Computed values

According to LAK on r2SCAN geometries, an O atom (bonded to 3 In and 1 Zn; 2.93 Å from the defect) at an O vacancy with one H 2.3 Å away (charge -1; as H on metal; the missing O was bonded to 1 In and 3 Zn; the metals nearest to the vacant site are In at 1.5 Å, Zn at 1.7 Å, Zn at 1.9 Å, Zn at 2.4 Å and Zn at 3.4 Å) in In-Zn-O in the amorphous phase (In:Zn at. ratio 1:1) (remark: such values missed their lab check; a learned potential made the glass; it may ionize in a larger cell; metals trap two of the electrons, and in HSE06 such forms are almost never as stable as charge +1) has a ¹⁷O C_Q of 2.84 MHz.

According to r2SCAN+rVV10, a short-circuited TiC(001)/PbZr0.5Ti0.5O3(001)/TiC(001) heterostructure with PbZr0.5Ti0.5O3 in the tetragonal P4mm phase (17 cation planes thick, ending in PbO, ordered alloy, rock-salt TiC strained to fit the film, abrupt single-domain model, planes counted from the interface that the polarization points away from) (remark: not checked against measurements; the electrode is strained by up to 7.7%) has a Fermi-level density of states of cation layer 1 of 0.0044 per eV per cation, a Fermi-level density of states of cation layer 2 of 0.00052 per eV per cation, a Fermi-level density of states of cation layer 3 of 4.6e-05 per eV per cation, a Fermi-level density of states of cation layer 4 of 6.6e-06 per eV per cation, a Fermi-level density of states of cation layer 5 of 2.1e-06 per eV per cation and a Fermi-level density of states of cation layer 6 of 2.3e-07 per eV per cation.